With HSE, we obtain for a neutral yttrium self-interstitial (Yᵢ) in Y₃RhGa₃Si₂ [P31m] (27-atom cell, from the pure elements) (remark: doubtful: it includes the strain energy of another functional's geometry) a defect formation energy of 6.00 eV.
With HSE, we obtain for a neutral Pt vacancy (next to 4 Ag and 8 Pt) in HfPt6Ag [P4/mmm] (32-atom cell, from the pure elements) (remark: doubtful: it includes the strain energy of another functional's geometry) a defect formation energy of 1.62 eV.
With HSE, we obtain for the neutral zirconium vacancy (VZr) in a sheet of ordered Hf₀.₅Zr₀.₅S₂ (24-atom cell, from the pure elements) (remark: doubtful: it includes the strain energy of another functional's geometry) a defect formation energy of 7.94 eV.
Calculations on a neutral As vacancy (site 5 of 5) in In6AlAs5Sb2 [P1] (28-atom cell, from the pure elements) with SG4 (remark: doubtful: it includes the strain energy of another functional's geometry) yield a defect formation energy of 2.14 eV.
With r²SCAN+SOC, we obtain for neutral antisite hafnium on the platinum sublattice (HfPt) (site 1 of 3) in Ca₂HfPt₄Ga₃ [P4̄m2] (30-atom cell, from the pure elements) (remark: doubtful: it includes the strain energy of another functional's geometry) a defect formation energy of 1.71 eV.
Calculations on neutral lithium at an interstitial site (Liᵢ) in In₃GaAl₃P₇ [Imm2] (28-atom cell, from the pure elements) with MACE-MPA-0 (machine-learned potential) yield a defect formation energy of 0.03 eV.
Calculations on neutral antisite titanium on the molybdenum sublattice (TiMo) in Ti₂MoBi [P4/mmm] (32-atom cell, from the pure elements) with GGA-PBEsol yield a defect formation energy of -0.26 eV.
With r²SCAN+D4+SOC, we obtain for neutral antisite mercury on the cadmium sublattice (HgCd) (next to 4 Te) in Cd₄HgSeTe₄ [Cm] (30-atom cell, from the pure elements) (remark: doubtful: it includes the strain energy of another functional's geometry) a defect formation energy of 0.67 eV.
Calculations on a neutral Pd-on-Au antisite (site 1 of 2) in La8Ir3PdAu4 [R-3m] (32-atom cell, from the pure elements) with r²SCAN+SOC yield a defect formation energy of 0.20 eV.
Calculations on a neutral O vacancy (site 1 of 3) in α-BaZrP2O8 [C2/m] (36-atom cell, from the pure elements) with GGA-PBEsol yield a defect formation energy of 4.72 eV.
Calculations on neutral carbon at an interstitial site (Cᵢ) in Ni₂H [P3̄m1] (27-atom cell, Ni-rich) with r²SCAN yield a defect formation energy of 0.27 eV.
Calculations on the neutral carbon vacancy (VC) (next to 6 W) in NbWAlC [P3̄m1] (32-atom cell, from the pure elements) with r²SCAN yield a defect formation energy of -0.38 eV.